- SnSiGe2 (space group Pmm2), neutral vacant Si site (VSi), vs. pure elements, 32 atoms/cell: GGA-PBEsol (remark: doubtful) formation enthalpy 1.76 eV